With r²SCAN+D3(BJ)-ATM, we obtain for a nanosheet of TiZrS₆ (remark: doubtful) an electron affinity of 5.17 eV.

With DFT (PBE), we obtain for a (110)-oriented surface of zinc-blende CdS (film 4.2 angstroms in thickness) an electron affinity of 3.92 eV. In experiments on CdS (P63mc), the electron affinity is 4.5 eV (approximate value).

With DFT-LDA, we obtain for a sheet of Pt2Se3Te (P3m1) (1 layer) (remark: doubtful) an electron affinity of 5.16 eV.

Calculations on a sheet of HfZr2S6 (C2/m) (1 layer) with optB86b-vdW yield an electron affinity of 5.40 eV.

With HSE06@PBE, we obtain for the (110) surface of 3C-SiC (F-43m) (4.6 Å film, hydrogen-capped) an electron affinity of 2.14 eV.

Calculations on a (112̄0)-oriented surface of Sn₂CGe (R3m, #160) (film 5.9 angstroms in thickness) with DFT (PBEsol) yield an electron affinity of 4.22 eV.

Calculations on a nanosheet of Bi₂Te₃ (R3̄m, #166) (1 monolayer) with revPBE+D3(BJ) yield an electron affinity of 3.95 eV. Experimentally, Bi2Te3 (R-3m) has an electron affinity of 5.2 eV.

With r2SCAN meta-GGA, we obtain for a (112̄0)-oriented surface of Si₂CGe (P3m1, #156) (film 6.9 angstroms in thickness) an electron affinity of 4.35 eV.

Calculations on a (112̄0)-oriented surface of ZnHgSSe (R3m, #160) (film 6.1 angstroms in thickness) with DFT (PBEsol) yield an electron affinity of 4.35 eV.

With HSE06+D4, we obtain for the (010) surface of Al2PAs (Cm) (7.9 Å film) an electron affinity of 4.09 eV.

With DFT-LDA, we obtain for a nanosheet of Sn₂AsBr (Pmn2₁, #31) (1 monolayer) an electron affinity of 4.60 eV.

With DFT-LDA, we obtain for the (11-20) surface of InGaAsSb (R3m) (4.3 Å film) an electron affinity of 3.92 eV.